{"compound": "amorphous In-Ga-O with In:Ga = 1:5", "system": "In atom (bonded to 5 O; 3.35 Å from the defect) at interstitial H (charge -1; as H on metal; nearest metals Ga at 1.5 Å, Ga at 2.8 Å, Ga at 3.1 Å, Ga at 3.3 Å and In at 3.4 Å)", "method": "LAK on r2SCAN geometries", "remark": "such values missed their lab check, which had only other elements; a learned potential made the glass; usually not the lowest form at this charge", "¹¹⁵In nuclear quadrupole coupling constant (C_Q) [MHz]": -304}
{"compound": "amorphous indium gallium zinc oxide with an atomic ratio of In:Ga:Zn = 10:1:1", "system": "In atom (neighbours O at 2.13, 2.19, 2.20, 2.23 and 2.26 Å; H at 1.92 Å; nearest metal In at 3.22 Å; 1.92 Å from the defect) at an O vacancy holding one H (charge +1; as H on metal; the missing O was bonded to 2 In, 1 Ga and 1 Zn; nearest metals In at 2.1 Å, Zn at 2.2 Å, In at 2.2 Å, Ga at 2.4 Å and In at 3.6 Å)", "method": "r2SCAN", "remark": "such values missed their lab check, which had only other elements; a learned potential made the glass", "¹¹⁵In nuclear quadrupole coupling constant (C_Q) [MHz]": 126, "asymmetry parameter η of the electric field gradient tensor": 0.67}
{"compound": "amorphous In-Ga-O with In:Ga = 1:1", "system": "In atom (bonded to 6 O; 2.68 Å from the defect) at interstitial H (charge -1; as H on metal; nearest metals Ga at 1.8 Å, In at 2.0 Å, In at 2.7 Å, In at 3.1 Å and In at 3.4 Å)", "method": "r2SCAN", "remark": "such values missed their lab check, which had only other elements; a learned potential made the glass; usually not the lowest form at this charge; includes a lasting rearrangement of the glass", "¹¹⁵In nuclear quadrupole coupling constant (C_Q) [MHz]": -173, "asymmetry parameter η of the electric field gradient tensor": 0.49}
{"compound": "amorphous In-Ga-O with In:Ga = 3:1", "system": "In atom (bonded to 6 O and 1 H; to 6 O without the defect; 2.00 Å from the defect) at interstitial H (charge -1; as H on metal; nearest metals In at 1.8 Å, In at 2.0 Å, Ga at 2.8 Å, In at 3.0 Å and Ga at 3.1 Å)", "method": "LAK on r2SCAN geometries", "remark": "such values missed their lab check, which had only other elements; a learned potential made the glass; usually not the lowest form at this charge", "¹¹⁵In nuclear quadrupole coupling constant (C_Q) [MHz]": -247}
{"compound": "amorphous indium gallium zinc oxide with an atomic ratio of In:Ga:Zn = 3:2:1", "system": "In atom (with a share of the trapped electrons; neighbours O at 2.21, 2.25, 2.33 and 2.35 Å; nearest metal Ga at 3.17 Å; 1.75 Å from the defect) at an O vacancy (charge 0; the missing O was bonded to 2 In and 1 Ga; nearest metals In at 1.8 Å, In at 2.3 Å, Ga at 2.6 Å, Ga at 3.0 Å and Ga at 3.3 Å)", "method": "HSE06 on r2SCAN geometries", "remark": "such values missed their lab check, which had only other elements; a learned potential made the glass; it may ionize in a larger cell", "¹¹⁵In nuclear quadrupole coupling constant (C_Q) [MHz]": -194, "asymmetry parameter η of the electric field gradient tensor": 0.65}
{"compound": "amorphous In-Ga-O with In:Ga = 1:2", "system": "In atom (bonded to 6 O; 3.96 Å from the defect) at an O vacancy holding one H (charge -1; as H on metal; the missing O was bonded to 1 In and 3 Ga; nearest metals In at 2.0 Å, Ga at 2.1 Å, Ga at 2.2 Å, Ga at 2.4 Å and Ga at 3.2 Å)", "method": "r2SCAN", "remark": "such values missed their lab check, which had only other elements; a learned potential made the glass; metals trap two of the electrons, and in HSE06 such forms are almost never as stable as charge +1; the sign means little, as η is near 1", "¹¹⁵In nuclear quadrupole coupling constant (C_Q) [MHz]": 214, "asymmetry parameter η of the electric field gradient tensor": 0.90}
{"compound": "amorphous indium gallium zinc oxide with an atomic ratio of In:Ga:Zn = 2:2:1", "system": "In atom (bonded to 4 O at 2.02 to 2.12 Å), defect-free, quenched sample 4", "method": "LAK on r2SCAN geometries", "remark": "such values missed their lab check, which had only other elements; a learned potential made the glass", "¹¹⁵In nuclear quadrupole coupling constant (C_Q) [MHz]": 236}
{"compound": "amorphous indium gallium zinc oxide with an atomic ratio of In:Ga:Zn = 5:1:6", "system": "In atom (neighbours O at 2.09, 2.12, 2.12, 2.15 and 2.24 Å; nearest metal Zn at 2.95 Å; 2.34 Å from the defect) at an O vacancy (charge +2; the missing O was bonded to 2 In and 2 Zn; nearest metals Zn at 1.9 Å, In at 2.2 Å, In at 2.3 Å, Zn at 2.6 Å and Ga at 3.2 Å)", "method": "LAK on r2SCAN geometries", "remark": "such values missed their lab check, which had only other elements; a learned potential made the glass; the sign means little, as η is near 1", "¹¹⁵In nuclear quadrupole coupling constant (C_Q) [MHz]": -171, "asymmetry parameter η of the electric field gradient tensor": 0.95}
{"compound": "amorphous indium gallium zinc oxide with an atomic ratio of In:Ga:Zn = 3:1:2", "system": "In atom (bonded to 5 O; 3.37 Å from the defect) at interstitial H (charge -1; as H on metal; nearest metals Zn at 1.7 Å, Ga at 1.8 Å, In at 2.6 Å, Ga at 3.2 Å and Zn at 3.2 Å)", "method": "LAK on r2SCAN geometries", "remark": "such values missed their lab check, which had only other elements; a learned potential made the glass; usually not the lowest form at this charge", "¹¹⁵In nuclear quadrupole coupling constant (C_Q) [MHz]": 137}
{"compound": "a-InGaZnO4 obtained at a quenching rate of 3 K ps⁻¹", "system": "In atom (bonded to 6 O at 2.13 to 2.22 Å), defect-free, quenched sample 2", "method": "r2SCAN", "remark": "such values missed their lab check, which had only other elements; a learned potential made the glass", "¹¹⁵In nuclear quadrupole coupling constant (C_Q) [MHz]": -120, "asymmetry parameter η of the electric field gradient tensor": 0.44}
{"compound": "amorphous indium gallium zinc oxide with an atomic ratio of In:Ga:Zn = 1:2:1", "system": "In atom (bonded to 5 O; 3.21 Å from the defect) at interstitial H (charge +1; as a hydroxyl; nearest metals Zn at 2.3 Å, Ga at 2.5 Å, In at 2.7 Å, Zn at 2.8 Å and Ga at 3.0 Å)", "method": "r2SCAN", "remark": "such values missed their lab check, which had only other elements; a learned potential made the glass; includes a lasting rearrangement of the glass; the sign means little, as η is near 1", "¹¹⁵In nuclear quadrupole coupling constant (C_Q) [MHz]": -175, "asymmetry parameter η of the electric field gradient tensor": 0.94}
{"compound": "In2O3 in the amorphous state", "system": "In atom (bonded to 5 O; 3.84 Å from the defect) at an O vacancy holding one H (charge +1; as H on metal; the missing O was bonded to 4 In; nearest metals In at 2.0 Å, In at 2.1 Å, In at 2.4 Å, In at 2.4 Å and In at 3.7 Å)", "method": "HSE06 on r2SCAN geometries", "remark": "such values missed their lab check, which had only other elements; a learned potential made the glass", "¹¹⁵In nuclear quadrupole coupling constant (C_Q) [MHz]": 193}
{"compound": "amorphous indium gallium zinc oxide with an atomic ratio of In:Ga:Zn = 4:1:1", "system": "In atom (bonded to 5 O; to 6 O without the defect; 2.81 Å from the defect) at interstitial H (charge +1; as a hydroxyl; nearest metals In at 2.4 Å, In at 2.8 Å, In at 2.8 Å, In at 2.9 Å and Ga at 3.0 Å)", "method": "r2SCAN", "remark": "such values missed their lab check, which had only other elements; a learned potential made the glass", "¹¹⁵In nuclear quadrupole coupling constant (C_Q) [MHz]": 360, "asymmetry parameter η of the electric field gradient tensor": 0.06}
{"compound": "amorphous indium gallium zinc oxide with an atomic ratio of In:Ga:Zn = 2:1:1", "system": "In atom (bonded to 6 O; 3.13 Å from the defect) at interstitial H (charge -1; as a hydroxyl; nearest metals In at 2.8 Å, In at 2.8 Å, In at 2.9 Å, In at 3.0 Å and In at 3.1 Å)", "method": "HSE06 on r2SCAN geometries", "remark": "such values missed their lab check, which had only other elements; a learned potential made the glass; it may ionize in a larger cell; metals trap two of the electrons, and in HSE06 such forms are almost never as stable as charge +1; includes a lasting rearrangement of the glass", "¹¹⁵In nuclear quadrupole coupling constant (C_Q) [MHz]": -202}
{"compound": "amorphous indium gallium zinc oxide with an atomic ratio of In:Ga:Zn = 2:1:2", "system": "In atom (bonded to 5 O; 3.22 Å from the defect) at an O vacancy holding one H (charge +1; as H on metal; the missing O was bonded to 3 In and 1 Zn; nearest metals Zn at 1.8 Å, In at 2.2 Å, In at 2.4 Å, In at 2.6 Å and In at 3.2 Å)", "method": "r2SCAN", "remark": "such values missed their lab check, which had only other elements; a learned potential made the glass; the sign means little, as η is near 1", "¹¹⁵In nuclear quadrupole coupling constant (C_Q) [MHz]": -187, "asymmetry parameter η of the electric field gradient tensor": 0.99}
{"compound": "amorphous In-Ga-Zn oxide (In:Ga:Zn = 3:1:1)", "system": "In atom (with a share of the trapped electrons; neighbours O at 2.13, 2.13 and 2.49 Å; nearest metal In at 2.95 Å; 2.92 Å from the defect) at interstitial H (charge -1; as a hydroxyl; nearest metals In at 2.7 Å, In at 2.7 Å, In at 2.9 Å, In at 3.0 Å and Ga at 3.0 Å)", "method": "HSE06 on r2SCAN geometries", "remark": "such values missed their lab check, which had only other elements; a learned potential made the glass; metals trap two of the electrons, and in HSE06 such forms are almost never as stable as charge +1", "¹¹⁵In nuclear quadrupole coupling constant (C_Q) [MHz]": 399, "asymmetry parameter η of the electric field gradient tensor": 0.55}
{"compound": "amorphous indium gallium zinc oxide with an atomic ratio of In:Ga:Zn = 4:2:3", "system": "In atom (bonded to 4 O and 1 H; to 5 O without the defect; 1.84 Å from the defect) at interstitial H (charge -1; as H on metal; nearest metals Ga at 1.8 Å, In at 1.8 Å, Zn at 2.5 Å, In at 2.8 Å and Ga at 2.8 Å)", "method": "HSE06 on r2SCAN geometries", "remark": "such values missed their lab check, which had only other elements; a learned potential made the glass; usually not the lowest form at this charge", "¹¹⁵In nuclear quadrupole coupling constant (C_Q) [MHz]": 281}
{"compound": "amorphous In-Zn-O with In:Zn = 5:1", "system": "In atom (bonded to 5 O; to 6 O without the defect; 2.45 Å from the defect) at an O vacancy (charge +2; the missing O was bonded to 4 In and 1 Zn; nearest metals Zn at 2.2 Å, In at 2.5 Å, In at 2.6 Å, In at 2.7 Å and In at 2.8 Å)", "method": "r2SCAN", "remark": "such values missed their lab check, which had only other elements; a learned potential made the glass", "¹¹⁵In nuclear quadrupole coupling constant (C_Q) [MHz]": 80, "asymmetry parameter η of the electric field gradient tensor": 0.48}
{"compound": "amorphous In-Zn-O with In:Zn = 2:1", "system": "In atom (bonded to 6 O; 2.92 Å from the defect) at an O vacancy holding two H (charge +2; as one H on metal and a hydroxyl; the missing O was bonded to 4 In; nearest metals In at 2.1 Å, In at 2.2 Å, In at 2.7 Å, In at 3.1 Å and In at 3.5 Å)", "method": "LAK on r2SCAN geometries", "remark": "such values missed their lab check, which had only other elements; a learned potential made the glass", "¹¹⁵In nuclear quadrupole coupling constant (C_Q) [MHz]": -210}
{"compound": "amorphous In-Ga-O with In:Ga = 2:1", "system": "In atom (bonded to 5 O and 1 H; to 6 O without the defect; 1.98 Å from the defect) at an O vacancy holding one H (charge +1; as H on metal; the missing O was bonded to 2 In and 1 Ga; nearest metals Ga at 1.9 Å, In at 2.0 Å, In at 2.1 Å, Ga at 3.4 Å and In at 3.6 Å)", "method": "LAK on r2SCAN geometries", "remark": "such values missed their lab check, which had only other elements; a learned potential made the glass; the sign means little, as η is near 1", "¹¹⁵In nuclear quadrupole coupling constant (C_Q) [MHz]": -268}
{"compound": "amorphous In-Ga-Zn oxide (In:Ga:Zn = 1:3:2)", "system": "In atom (bonded to 6 O; 3.53 Å from the defect) at interstitial H (charge +1; as a hydroxyl; nearest metals Ga at 2.5 Å, Ga at 2.6 Å, In at 2.9 Å, In at 3.3 Å and Zn at 3.5 Å)", "method": "HSE06 on r2SCAN geometries", "remark": "such values missed their lab check, which had only other elements; a learned potential made the glass", "¹¹⁵In nuclear quadrupole coupling constant (C_Q) [MHz]": 244}
{"compound": "amorphous In-Zn-O with In:Zn = 1:3", "system": "In atom (bonded to 6 O at 2.11 to 2.40 Å), defect-free, quenched sample 2", "method": "r2SCAN", "remark": "such values missed their lab check, which had only other elements; a learned potential made the glass", "¹¹⁵In nuclear quadrupole coupling constant (C_Q) [MHz]": -199, "asymmetry parameter η of the electric field gradient tensor": 0.66}
{"compound": "amorphous indium gallium zinc oxide with an atomic ratio of In:Ga:Zn = 5:1:3", "system": "In atom (bonded to 6 O; 3.86 Å from the defect) at an O vacancy holding one H (charge -1; as H on metal; the missing O was bonded to 2 In, 1 Ga and 1 Zn; nearest metals In at 1.8 Å, In at 1.9 Å, In at 2.7 Å, In at 3.3 Å and Ga at 3.6 Å)", "method": "HSE06 on r2SCAN geometries", "remark": "such values missed their lab check, which had only other elements; a learned potential made the glass; it may ionize in a larger cell; metals trap two of the electrons, and in HSE06 such forms are almost never as stable as charge +1", "¹¹⁵In nuclear quadrupole coupling constant (C_Q) [MHz]": 233}
{"compound": "amorphous indium gallium zinc oxide with an atomic ratio of In:Ga:Zn = 2:1:3", "system": "In atom (bonded to 6 O; 3.05 Å from the defect) at interstitial H (charge +1; as a hydroxyl; nearest metals Ga at 2.4 Å, In at 2.6 Å, In at 2.7 Å, In at 2.8 Å and In at 3.1 Å)", "method": "HSE06 on r2SCAN geometries", "remark": "such values missed their lab check, which had only other elements; a learned potential made the glass", "¹¹⁵In nuclear quadrupole coupling constant (C_Q) [MHz]": 229}